First-principles data

At the r2SCAN+rVV10//rev-vdW-DF2 level, SiCl/Si-terminated Mo₃Si(110) with an Cl precoverage of 4.4 nm⁻² (1.35 nm² cell) (remark: the same calculation in rev-vdW-DF2 missed its lab check on clean surfaces) shows a formation energy relative to SiH₄(g), HCl(g) and H₂(g) of -1.75 eV and an adsorption energy difference from the bare surface (positive if weaker) of -0.22 eV. At the r2SCAN+rVV10 level, a gain peak (mostly the antisymmetric C-H stretch of CH3 bonded to N; the higher in wavenumber of 2 such) in the infrared difference spectrum (after less before, reacting groups only, field normal to the surface, 20 cm-1 line width) of the step Hf-O-H* + Zr(NMe2)4 → Hf-O-Zr(NMe2)3* + HNMe2 (earlier: HfCl4 binds at O-H and loses Cl as HCl, then H2O replaces the grafted group's Cl with OH, releasing HCl (three times)) on α-cristobalite SiO2(101) with 4.9 single silanols per nm² (1.6 nm² cell) (remark: not checked against measurements; the product may have lower forms) shows a height-matched single-line IR intensity gained per simulation cell of 17 km/mol. At the transition-state theory with Eckart tunneling on PBE0-D3(BJ)//ωB97X-D3(BJ) level, the gas-phase addition RuO4 + SiCl(CH3)3 → RuO3(Si(CH3)3(O))Cl (remark: not checked against measurements; may be far slower at low pressure) shows a log10 rate constant (cm3 molecule-1 s-1, 100 °C, high-P limit) of -33.9, a log10 rate constant (cm3 molecule-1 s-1, 200 °C, high-P limit) of -29.7, a log10 rate constant (cm3 molecule-1 s-1, 300 °C, high-P limit) of -27.0 and a log10 rate constant (cm3 molecule-1 s-1, 400 °C, high-P limit) of -25.1. According to PBEsol ΔSCF on r2SCAN+rVV10 geometries, a surface Hf atom (bonded to 6 O; 1.7 Å below the adsorbate-free surface's top heavy atom) beside reacted O3 (split into HO2 (with H from the slab, on Hf) and H2NO (with NH2 from the slab, with no bond to the surface)) on amino-functionalized (001) facet of monoclinic-phase HfO₂, carrying 3.8 NH₂ bridges and 3.8 OH bridges per nm² (coverage 0.95 per nm²) (remark: its lab check passed, but had no case like this; the surface is metastable, as it has a lower form; its calibration, in a metal, may not carry over; other products may be lower; less sure for a transition metal in a compound) has a Hf 4f7/2 BE (vs. E_vac of the adsorbate-free surface, one-point calibration to experiment) of 20.46 eV. At the DFT (r2SCAN) level, O-site F in amorphous Ga-Zn mixed oxide ([Ga]:[Zn] = 5:1) (at an O site originally bonded to Ga at 1.81 Å, Ga at 1.92 Å, Zn at 2.02 Å, Fermi level at the conduction band minimum, against ½F2 and ½O2) (remark: a learned potential made the glass; not checked against measurements; one site in one model) shows an E^f (q = +1) of -0.58 eV. According to DFT (r2SCAN), the S–N complex (SAs–NAs) in ZB AsGa (charge +1, Cs symmetry, local vibrational mode: the 2nd highest of 3) (remark: the cell may be too small) has a mode frequency (harmonic) of 448 cm^-1, an ω_harm (64-site cell, 1 k-point) of 454 cm^-1 and a harmonic frequency ω with nitrogen-15 substituted for the defect's nitrogen-14 atom of 434 cm^-1. At the DD-PBE0 on HSE06 geometries level, Nb on Zr's site next to Sc on Zr's site in monoclinic ZrO2 [P21/c] (charge +1, spin 1/2, about C1 symmetry, nucleus: Zr with 7 O at 2.06 to 2.26 Å, 2.26 Å from the atom with the most spin) (remark: a lower, rearranged state exists) shows a quadrupolar coupling constant of ⁹¹Zr of -31.6 MHz and a Voronoi spin population of the atom of -0.013 electrons. At the DFT (r2SCAN) level, an O atom (bonded to 2 In and 1 Zn; to 2 In and 2 Zn without the defect; 3.03 Å from the defect) at an O vacancy (charge 0; the missing O was bonded to 3 In and 1 Zn; nearest metals In at 1.2 Å, In at 2.2 Å, In at 2.4 Å, Zn at 2.6 Å and In at 3.6 Å) in a-InZnO (In:Zn = 2:1) (remark: not checked against measurements; a learned potential made the glass; it may ionize in a larger cell; with the core hole its sign may differ) shows an initial-state oxygen 1s core-electron binding energy minus its mean value in the film without defects of -0.33 eV and an initial-state contribution to the O 1s binding energy shift, referenced to the same atom with no defect present of -0.26 eV. According to LAK on r2SCAN geometries, a Ga atom (bonded to 4 O; 3.57 Å from the defect) at an O vacancy (charge 0; the missing O was bonded to 1 In, 1 Ga and 1 Zn; nearest metals Ga at 1.5 Å, In at 1.8 Å, Zn at 2.5 Å, Ga at 3.3 Å and Ga at 3.5 Å) in a-InGaZnO (In:Ga:Zn = 1:4:1) (remark: such values missed their lab check; a learned potential made the glass) has a ⁷¹Ga quadrupolar coupling constant C_Q of 26.9 MHz. According to DFT (r2SCAN), the Si–S complex (SiB–SN) in BN [No. 216] (in its lowest form at each charge) (remark: the pair may not be bound; not checked against measurements) has a (+1/0) charge transition level above the VBM of 4.15 eV, a pressure coefficient of the energy separation from the VBM up to the (+1/0) level of 13 meV/GPa and a pressure dependence of the (+1/0) level depth below EC, d(EC − ET)/dP of -10 meV/GPa. At the optB88-vdW on rev-vdW-DF2 geometries level, an ordered monolayer of the thiol C8H18S (R-SH → RS* + H*, R = octyl, H* on a surface anion) on unfunctionalized MgO(100) (4.55 molecules per nm², 2 per cell) (remark: this kind of calculation missed its lab check; such changes were mostly too negative; protons moved, so the layer isn't quite the equation's product) shows a coating-induced work function change Δφ from the vacuum level shift under flat-band conditions of 0.70 eV. According to r2SCAN on HSE06 geometries, the H–vacancy complex (Hᵢ–Va_Ge) in diamond-cubic Ge [No. 227] (at the measured lattice, charge 0, spin 1/2, about Cs symmetry, nucleus: Ge with 3 Ge at 2.46 to 2.48 Å and 1 H at 2.75 Å, with the most spin) (remark: probably depends on the cell's size; sensitive to the k-mesh) has a Voronoi spin population of the atom of 0.282 electrons. At the r2SCAN on r2SCAN+rVV10 geometries level, a Pt atom (in a molecule with no bond to the surface; bonded to 8 C) of intact adsorbed Pt(MeCp)Me3 on hydroxylated (0001) surface of α-Al₂O₃ with a bridging OH density of 15.3 nm⁻² (coverage 0.73 per nm²) shows an initial-state Bader charge of Pt (no core hole) of 0.47 e, a Bader charge of Pt with the core hole (hole charge included) of 0.44 e and an increase in the adsorbate's Bader electron population with the core hole (an overestimate of the charge transfer) of 0.06. According to HISS, O-site Cl in amorphous In-Ga mixed oxide ([In]:[Ga] = 1:1) (remark: a learned potential made the glass; not checked against measurements; the sites that gave a value needn't be typical) has a standard deviation over sites of the Fermi level, counted upwards from the conduction band minimum, at which the ion takes two electrons and parts into a neutral O vacancy and a distant ion (charge +1) of 0.44 eV. According to r2SCAN on r2SCAN+rVV10 geometries, a surface N atom (bonded to 3 Si, and to B of the adsorbate; 0.4 Å above the adsorbate-free surface's top heavy atom) beside intact adsorbed BCl3 on bare β-Si₃N₄ (10-10) surface (coverage 0.76 per nm²) (remark: at best metastable, as a reacted form is lower; a bond of the surface opens) has an initial-state Bader charge of N (no core hole) of -2.29 e and a Bader charge of N with the core hole (hole charge included) of -1.74 e. At the harmonic transition-state theory on r2SCAN+rVV10//rev-vdW-DF2 level, the elementary step Al(C2H5)2(Cp)* -> Al(C₂H₅)₂* + (Cp)* on the Al/Ir-terminated IrAl(110) slab (remark: the same calculation in rev-vdW-DF2 missed its lab check on barriers; an adsorbate's ring lies on the surface, and has nearly left its metal) shows a log10 of the rate constant of the forward reaction in s⁻¹ at 200 °C of 4.1, a log10 of the rate constant of the forward reaction in s⁻¹ at 300 °C of 6.0 and a log10 of the rate constant of the forward reaction in s⁻¹ at 400 °C of 7.4.